DFT results

compound & space group & system & functional & remark & isotropic hyperfine parameter a for ²⁷Al [MHz] & axial part b of the aluminum-27 hyperfine interaction (A∥ = A_iso + 2b) [MHz] \\
\hline
α-Al2O3 & R-3c & defect pair of an O vacancy and N on the O site, charge 0, spin 1/2, about C1 symmetry, nucleus: Al with 5 O at 1.87 to 2.04 Å and 1 N at 1.88 Å, 5.76 Å from the atom with the most spin & PBEsol on HSE06 geometries & the isotropic part lacks core polarization & 30.9 & 1.67 \\
wurtzite AlN & P63mc & defect pair of a H interstitial and a N vacancy, charge -1, spin 1/2, about C1 symmetry, nucleus: Al with 4 N at 1.87 to 1.89 Å, 3.08 Å from the atom with the most spin & PBEsol on HSE06 geometries & the isotropic part lacks core polarization & 20.9 & 1.74 \\